{"compound": "monoclinic gallium sesquioxide", "system": "zinc–hydrogen defect pair (Zn_Ga–H_i), on the Ga site with 4 O neighbours at a mean 1.84 Å, net spin 1 μB at charge +1 and 0 μB at charge 0", "method": "r2SCAN meta-GGA", "remark": "from an extrapolated curve; such values missed their lab check", "E_rel (q = +1, from the q = 0 geometry) [eV]": 0.71, "Huang-Rhys parameter for charge state +1, from the relaxed geometry of charge state 0": 19}